Calculated properties

formula, space group, functional, remark, bulk modulus B0 [GPa]
Ta₄FeZn, #124, PET-OMat-S (machine-learned potential), -, 179
Cu5Al2, R-3m, EAM (force field), -, 151
V₂OF₄, #15, GGA-PBEsol, -, 82
Pb3Se2S, Cmcm, r²SCAN, -, 52
YZn₂Sn₂, #63, PET-OMat-S (machine-learned potential), -, 64
Hf₄Ta₃MoGe₄, #6, MACE-MPA-0 (machine-learned potential), -, 181
ordered Mg₀.₄Cd₀.₆Se₀.₂Te₀.₈, #160, GGA-PBEsol, -, 41
NbMnAs, P-62m, GGA-PBEsol, not the ground state, 210